Q: What does DFT (LDA) give for (La + F)-doped rutile TiO2 (8-f.u. cell, 1 Ti replaced with La, 1 O replaced with F) (lowest-energy configuration found, relaxed to zero stress, space group P1, ideal rutile axes with a ≤ b, single domain at 0 K and constant strain) (remark: the same calculation in r2SCAN+rVV10 missed its lab check; the rutile cell is partly reconstructed; the cell is polar, so this may be a frozen ferroelectric's response; undoped rutile TiO2 comes out much too soft)?
A: The orientationally averaged static dielectric constant is 34.1, the static dielectric constant along a is 29.2, the static dielectric constant along b is 29.7 and the static k value in the c direction is 43.5.

Q: What does r2SCAN+rVV10 give for P21/c-HfO2 (lattice-matched to the polar phase's (001) plane under 0% biaxial strain, in its own preferred orientation by energy) (remark: not checked against measurements)?
A: The one third of the trace of the static dielectric tensor at fixed strain is 17.3, the ε⊥ at constant strain (long axis ∥ film normal, twofold axis in the film plane) is 14.5, the mean electronic dielectric constant is 4.61, the smallest principal value of εr^S (static) is 14.2, the ε2^S (static, ε1^S ≤ ε2^S ≤ ε3^S, principal values) is 18.5 and the largest eigenvalue of the static dielectric tensor at fixed strain is 19.3.

Task: estimate the DFT (LDA) result for (Ga, F) co-substituted perovskite SrTiO3 (1 Ga on Ti sites and 1 F on O sites per 8 formula units) (most stable configuration found, fully relaxed, Pm symmetry, pseudocubic a ≤ b ≤ c, clamped single-domain values at 0 K) (remark: the same calculation in r2SCAN+rVV10 missed its lab check; the cell is polar, so this may be a frozen ferroelectric's response; omits the quantum motion that keeps real SrTiO3 non-polar).
Answer: orientationally averaged static dielectric constant 168, static dielectric constant along a 160, static dielectric constant along b 186 and static k value in the c direction 159

Q: What does r2SCAN+rVV10 with PBEsol's Born charges and ε∞ give for rutile TiO2 with 2 Al for Ti and 1 O vacancy in 16 formula units (lowest arrangement found, (101) film strained 50% of the way to the lattice of MoO2, space group P1, the ideal rutile cell's axes, single domain at 0 K and fixed strain) (remark: this method missed its lab check; the rutile cell can't hold a distortion that may lower it; for one orientation of the dopants; the cell is polar, so this may be a frozen ferroelectric's response; undoped rutile TiO2 comes out much too soft)?
A: The orientationally averaged static dielectric constant is 124, the static εr perpendicular to the film surface is 179, the static dielectric constant along a is 81.0, the static dielectric constant along b is 98.1 and the static k value in the c direction is 192.

Task: estimate the DFT-r2SCAN result for monoclinic (P21/c) ZrO2 with Sm on 12.5% of the cation sites and compensating vacancies on 3.12% of the O sites (stress-free, one quasi-random Zr28Sm4O62 cell).
Answer: one third of the trace of the static dielectric tensor at fixed strain 20.4, smallest principal value of εr^S (static) 17.4, ε2^S (static, ε1^S ≤ ε2^S ≤ ε3^S, principal values) 21.0 and largest eigenvalue of the static dielectric tensor at fixed strain 22.6

Q: What does DFT-r2SCAN give for Ge-doped polar orthorhombic Hf0.5Zr0.5O2 (Pca2₁) with Ge on 9.38% of cation sites (relaxed lattice parameters and positions (zero stress), one Zr15Hf14Ge3O64 SQS, no configurational averaging)?
A: The one third of the trace of the static dielectric tensor at fixed strain is 28.2, the long-axis (a) static dielectric constant, strain-clamped is 19.8, the static relative permittivity εr along the b axis at constant strain is 31.8 and the static dielectric constant along the polar c axis at fixed strain is 33.2.

Task: estimate the DFT-PBEsol result for perovskite SrTiO3 with 1 Zr for Ti in 4 formula units ((110) film at -2% biaxial strain, space group P1, pseudocubic axes a ≤ b, single domain at 0 K and fixed strain) (remark: the same calculation in r2SCAN+rVV10 missed its lab check; for one orientation of the dopants; the cell is polar, so this may be a frozen ferroelectric's response; omits the quantum motion that keeps real SrTiO3 non-polar).
Answer: orientationally averaged static dielectric constant 116, static εr perpendicular to the film surface 66.2, static dielectric constant along a 87.4, static dielectric constant along b 80.8 and static k value in the c direction 178

Q: What does DFT-PBEsol give for tetragonal (P42/nmc) ZrO2 with Y on 6.25% of the cation sites, Gd on 6.25% of the cation sites and compensating vacancies on 3.12% of the O sites (stress-free, one quasi-random Zr28Y2Gd2O62 cell) (remark: the same calculation in r2SCAN+rVV10 missed its lab check)?
A: The one third of the trace of the static dielectric tensor at fixed strain is 36.3, the smallest principal value of εr^S (static) is 32.2, the ε2^S (static, ε1^S ≤ ε2^S ≤ ε3^S, principal values) is 36.3 and the largest eigenvalue of the static dielectric tensor at fixed strain is 40.3.

Task: estimate the DFT-r2SCAN result for P42/nmc-phase Hf0.5Zr0.5O2 whose cation sites are 3.12% Mg and whose O sites are 1.56% vacant, the vacancies compensating the dopant (epitaxial constraint: polar phase (001), biaxial strain -1%, orientation of lowest energy for this phase, 1 SQS, Zr16Hf15MgO63) (remark: the same calculation in r2SCAN+rVV10 missed its lab check).
Answer: one third of the trace of the static dielectric tensor at fixed strain 61.9, static relative permittivity perpendicular to the film plane, strain held fixed, 4-fold axis lying in the plane 93.3, smallest principal value of εr^S (static) 18.6, ε2^S (static, ε1^S ≤ ε2^S ≤ ε3^S, principal values) 65.9 and largest eigenvalue of the static dielectric tensor at fixed strain 101.2

Q: What does DFT (LDA) give for perovskite LaAlO3 ((110) film at 0% biaxial strain, space group C2/c, pseudocubic axes a ≤ b, single domain at 0 K and fixed strain) (remark: not checked against measurements; its symmetry isn't settled)?
A: The orientationally averaged static dielectric constant is 25.4, the static εr perpendicular to the film surface is 26.6, the static dielectric constant along a is 25.5, the static dielectric constant along b is 25.5 and the static k value in the c direction is 25.4.

Task: estimate the DFT (LDA) result for TiO2 (rutile phase, 8-f.u. supercell, 1 Ti replaced with Ge) (single-domain (110) film, -2% epitaxial strain, C2/m phase, parent rutile axes a ≤ b, T = 0 K, fixed strain) (remark: the same calculation in r2SCAN+rVV10 missed its lab check; for one orientation of the dopants; undoped rutile TiO2 comes out much too soft).
Answer: orientationally averaged static dielectric constant 58.9, static εr perpendicular to the film surface 70.9, static dielectric constant along a 57.4, static dielectric constant along b 57.4 and static k value in the c direction 61.8

Task: estimate the r2SCAN+rVV10 with PBEsol's Born charges and ε∞ result for TiO2 in the rutile structure with Sc on 2 of the Ti sites and 1 O site left vacant in 8 formula units (-2% biaxially strained (110) film, most stable arrangement identified, orthorhombic Imm2, axes as in ideal rutile, taking a ≤ b, single-domain state at constant strain and 0 K) (remark: this method missed its lab check; for one orientation of the dopants; undoped rutile TiO2 comes out much too soft).
Answer: orientationally averaged static dielectric constant 27.4, static εr perpendicular to the film surface 17.0, static dielectric constant along a 25.2, static dielectric constant along b 25.2 and static k value in the c direction 31.8

Task: estimate the DFT-PBEsol result for rock-salt MgO with 8 Ca for Mg in 16 formula units (one quasi-random cell, stress-free, space group P1, pseudocubic axes a ≤ b ≤ c, single domain at 0 K and fixed strain) (remark: the same calculation in r2SCAN+rVV10 missed its lab check; r2SCAN+rVV10 misses the rise in permittivity seen in real (Be,Mg)O films).
Answer: orientationally averaged static dielectric constant 24.4, static dielectric constant along a 27.5, static dielectric constant along b 22.2 and static k value in the c direction 23.6

Task: estimate the DFT (LDA) result for Ruddlesden-Popper Ca2ZrO4 ((001) film at +2% biaxial strain, space group Pbca, the ideal Ruddlesden-Popper cell's axes a ≤ b, single domain at 0 K and fixed strain) (remark: not checked against measurements).
Answer: orientationally averaged static dielectric constant 23.3, static εr perpendicular to the film surface 14.0, static dielectric constant along a 28.0, static dielectric constant along b 28.0 and static k value in the c direction 14.0

Task: estimate the DFT (LDA) result for P42/nmc-phase ZrO2 whose cation sites are 3.12% Be and whose O sites are 1.56% vacant, the vacancies compensating the dopant (epitaxial constraint: polar phase (001), biaxial strain 0%, orientation of lowest energy for this phase, 1 SQS, Zr31BeO63) (remark: the same calculation in r2SCAN+rVV10 missed its lab check).
Answer: one third of the trace of the static dielectric tensor at fixed strain 43.1, static relative permittivity perpendicular to the film plane, strain held fixed, 4-fold axis lying in the plane 51.9, smallest principal value of εr^S (static) 20.5, ε2^S (static, ε1^S ≤ ε2^S ≤ ε3^S, principal values) 45.5 and largest eigenvalue of the static dielectric tensor at fixed strain 63.4

Q: What does DFT-PBEsol give for tetragonal (P42/nmc) HfO2 with Gd on 3.12% of the cation sites, Sc on 3.12% of the cation sites and compensating vacancies on 1.56% of the O sites (stress-free, one quasi-random Hf30GdScO63 cell) (remark: the same calculation in r2SCAN+rVV10 missed its lab check; the tetragonal cell is distorted, and is tetragonal only on average)?
A: The one third of the trace of the static dielectric tensor at fixed strain is 35.8, the smallest principal value of εr^S (static) is 20.8, the ε2^S (static, ε1^S ≤ ε2^S ≤ ε3^S, principal values) is 38.4 and the largest eigenvalue of the static dielectric tensor at fixed strain is 48.4.

Task: estimate the DFT-PBEsol result for a perovskite-type SrTiO3/SrZrO3 superlattice with (111) interfaces ((m, n) = (1, 1) cation planes, relaxed to stress σ = 0, SG P21/c, pc axes a ≤ b ≤ c, single domain, T = 0 K, const. strain) (remark: the same calculation in r2SCAN+rVV10 missed its lab check; omits the quantum motion that keeps real SrTiO3 non-polar).
Answer: orientationally averaged static dielectric constant 77.8, out-of-plane static relative permittivity 71.4, static dielectric constant along a 77.7, static dielectric constant along b 77.8 and static k value in the c direction 77.8

Task: estimate the DFT-r2SCAN result for polar orthorhombic (Pca21) Hf0.5Zr0.5O2 with Sr on 3.12% of the cation sites and compensating vacancies on 1.56% of the O sites ((111) film at -2% biaxial strain, one quasi-random Zr16Hf15SrO63 cell) (remark: not checked against measurements).
Answer: one third of the trace of the static dielectric tensor at fixed strain 22.8, out-of-plane static dielectric constant at fixed strain 24.6, mean electronic dielectric constant 4.83, long-axis (a) static dielectric constant, strain-clamped 19.7, static relative permittivity εr along the b axis at constant strain 23.7 and static dielectric constant along the polar c axis at fixed strain 25.1

Q: What does DFT (LDA) give for monoclinic (P21/c) HfO2 with Ce on 6.25% of the cation sites (clamped to the polar phase's (111) plane at -1% biaxial strain, in its own lowest orientation, one quasi-random Hf30Ce2O64 cell) (remark: not checked against measurements; the monoclinic phase is strongly distorted)?
A: The one third of the trace of the static dielectric tensor at fixed strain is 25.6, the low-frequency clamped dielectric constant normal to the film, long axis at about 55° and twofold axis at about 55° to the normal, normal within its acute angle is 23.9, the mean electronic dielectric constant is 5.14, the smallest principal value of εr^S (static) is 16.8, the ε2^S (static, ε1^S ≤ ε2^S ≤ ε3^S, principal values) is 22.7 and the largest eigenvalue of the static dielectric tensor at fixed strain is 37.5.

Q: What does DFT-PBEsol give for TiO2 (anatase, 8 f.u.) with Gd on 1 of the Ti sites and F on 1 of the O sites (lowest-energy config. found, zero-stress cell, s.g. Cm, ideal-anatase axes a ≤ b, monodomain, const. strain, 0 K) (remark: the same calculation in r2SCAN+rVV10 missed its lab check; a very soft mode makes the permittivity uncertain along one axis; functionals disagree over twofold along one direction; the cell is polar, so this may be a frozen ferroelectric's response)?
A: The orientationally averaged static dielectric constant is 123, the static dielectric constant along a is 42.9, the static dielectric constant along b is 300 and the static k value in the c direction is 25.3.

Q: What does DFT (LDA) give for tetragonal (P42/nmc) HfO2 with Ti on 6.25% of the cation sites (clamped to the polar phase's (111) plane at +1% biaxial strain, in its own lowest orientation, one quasi-random Hf30Ti2O64 cell) (remark: the same calculation in r2SCAN+rVV10 missed its lab check; the tetragonal cell is distorted, and is tetragonal only on average)?
A: The one third of the trace of the static dielectric tensor at fixed strain is 46.1, the strain-clamped static relative permittivity normal to the film, c axis at about 55° to the normal is 42.9, the smallest principal value of εr^S (static) is 19.5, the ε2^S (static, ε1^S ≤ ε2^S ≤ ε3^S, principal values) is 55.4 and the largest eigenvalue of the static dielectric tensor at fixed strain is 63.3.

Task: estimate the DFT-r2SCAN result for Lu-substituted polar orthorhombic HfO2 with Lu on 6.25% of cation sites and 1.56% of the O sites vacant to compensate it ((001) thin film under 0% biaxial strain, one quasirandom Hf30Lu2O63 supercell) (remark: not checked against measurements).
Answer: one third of the trace of the static dielectric tensor at fixed strain 21.4, out-of-plane static dielectric constant at fixed strain 22.2, mean electronic dielectric constant 4.65, long-axis (a) static dielectric constant, strain-clamped 18.9, static relative permittivity εr along the b axis at constant strain 22.9 and static dielectric constant along the polar c axis at fixed strain 22.2

Task: estimate the DFT-PBEsol result for Hf0.5Zr0.5O2 in the tetragonal P42/nmc phase (epitaxial constraint: polar phase (111), biaxial strain -2%, orientation of lowest energy for this phase, 1 SQS, Hf16Zr16O64) (remark: the same calculation in r2SCAN+rVV10 missed its lab check; the tetragonal cell is distorted, and is tetragonal only on average).
Answer: one third of the trace of the static dielectric tensor at fixed strain 23.8, strain-clamped static relative permittivity normal to the film, c axis at about 55° to the normal 19.4, smallest principal value of εr^S (static) 17.1, ε2^S (static, ε1^S ≤ ε2^S ≤ ε3^S, principal values) 22.5 and largest eigenvalue of the static dielectric tensor at fixed strain 31.7

Q: What does r2SCAN+rVV10 with PBEsol's Born charges and ε∞ give for TiO2 in its rutile form ((001) film clamped to the lattice of RhO2, space group P42/mnm, the ideal rutile cell's axes a ≤ b, single domain at 0 K and fixed strain) (remark: this method missed its lab check; undoped rutile TiO2 comes out much too soft)?
A: The orientationally averaged static dielectric constant is 190, the static εr perpendicular to the film surface is 251, the static dielectric constant along a is 160, the static dielectric constant along b is 160 and the static k value in the c direction is 251.

Q: What does DFT (LDA) give for Ruddlesden-Popper Ba2ZrO4 ((001) film at +2% biaxial strain, space group P42/ncm, the ideal Ruddlesden-Popper cell's axes a ≤ b, single domain at 0 K and fixed strain) (remark: not checked against measurements)?
A: The orientationally averaged static dielectric constant is 39.7, the static εr perpendicular to the film surface is 17.7, the static dielectric constant along a is 50.7, the static dielectric constant along b is 50.7 and the static k value in the c direction is 17.7.

Task: estimate the DFT-r2SCAN result for monoclinic (P21/c) HfO2 with Gd on 6.25% of the cation sites and compensating vacancies on 1.56% of the O sites (clamped to the polar phase's (001) plane at -3% biaxial strain, in its own lowest orientation, one quasi-random Hf30Gd2O63 cell) (remark: not checked against measurements).
Answer: one third of the trace of the static dielectric tensor at fixed strain 16.7, ε⊥ at constant strain (long axis ∥ film normal, twofold axis in the film plane) 14.7, mean electronic dielectric constant 4.53, smallest principal value of εr^S (static) 14.3, ε2^S (static, ε1^S ≤ ε2^S ≤ ε3^S, principal values) 17.4 and largest eigenvalue of the static dielectric tensor at fixed strain 18.3

Q: What does DFT-PBEsol give for tin-doped tetragonal HfO2 (P42/nmc) with 3.12% of cation sites taken by Sn and 1.56% of O sites empty without charge compensation (relaxed lattice parameters and positions (zero stress), one Hf31SnO63 SQS, no configurational averaging) (remark: the same calculation in r2SCAN+rVV10 missed its lab check; the cell is held, and may deform if free; linear only in small fields; functionals disagree widely)?
A: The one third of the trace of the static dielectric tensor at fixed strain is 115.1, the smallest principal value of εr^S (static) is 19.6, the ε2^S (static, ε1^S ≤ ε2^S ≤ ε3^S, principal values) is 86.0 and the largest eigenvalue of the static dielectric tensor at fixed strain is 239.8.

Q: What does r2SCAN+rVV10 give for 6.25 cat.% Sr-doped monoclinic (P21/c) ZrO2 with charge-compensating vacancies on 3.12% of the oxygen sites and the dopants filling consecutive cation planes perpendicular to the c axis of the polar phase (Zr30Sr2O62 cell at its equilibrium lattice parameters)?
A: The one third of the trace of the static dielectric tensor at fixed strain is 19.4, the smallest principal value of εr^S (static) is 16.7, the ε2^S (static, ε1^S ≤ ε2^S ≤ ε3^S, principal values) is 20.0 and the largest eigenvalue of the static dielectric tensor at fixed strain is 21.5.

Task: estimate the DFT-HSE06 result for monoclinic (P21/c) HfO2 with Y on 12.5% of the cation sites and compensating vacancies on 3.12% of the O sites, with the dopants filling adjacent cation planes in turn, normal to the polar phase's a axis (Hf28Y4O62 cell at its equilibrium lattice parameters).
Answer: one third of the trace of the static dielectric tensor at fixed strain 16.6, smallest principal value of εr^S (static) 14.2, ε2^S (static, ε1^S ≤ ε2^S ≤ ε3^S, principal values) 17.2 and largest eigenvalue of the static dielectric tensor at fixed strain 18.4

Q: What does r2SCAN+rVV10 give for Eu-substituted polar orthorhombic Hf0.5Zr0.5O2 with Eu on 18.8% of cation sites and 4.69% of the O sites vacant to compensate it (relaxed lattice parameters and positions (zero stress), one Hf13Zr13Eu6O61 SQS, no configurational averaging) (remark: the polar phase is strongly distorted; a more distorted form of the stress-free polar phase is lower)?
A: The one third of the trace of the static dielectric tensor at fixed strain is 26.2, the long-axis (a) static dielectric constant, strain-clamped is 21.3, the static relative permittivity εr along the b axis at constant strain is 24.8 and the static dielectric constant along the polar c axis at fixed strain is 32.6.

Task: estimate the DFT (LDA) result for the P21/c monoclinic phase of Hf0.5Zr0.5O2 with Ca dopants at 3.12% of cation sites and charge-neutralizing O vacancies at 1.56% of sites (relaxed lattice parameters and positions (zero stress), one Zr16Hf15CaO63 SQS, no configurational averaging).
Answer: one third of the trace of the static dielectric tensor at fixed strain 18.2, smallest principal value of εr^S (static) 15.0, ε2^S (static, ε1^S ≤ ε2^S ≤ ε3^S, principal values) 19.1 and largest eigenvalue of the static dielectric tensor at fixed strain 20.6

Q: What does r2SCAN+rVV10 give for La-substituted polar orthorhombic Hf0.5Zr0.5O2 with La on 6.25% of cation sites and 1.56% of the O sites vacant to compensate it ((111) thin film under 0% biaxial strain, one quasirandom Hf15Zr15La2O63 supercell) (remark: not checked against measurements)?
A: The one third of the trace of the static dielectric tensor at fixed strain is 23.9, the out-of-plane static dielectric constant at fixed strain is 24.0, the mean electronic dielectric constant is 4.86, the long-axis (a) static dielectric constant, strain-clamped is 21.1, the static relative permittivity εr along the b axis at constant strain is 24.9 and the static dielectric constant along the polar c axis at fixed strain is 25.8.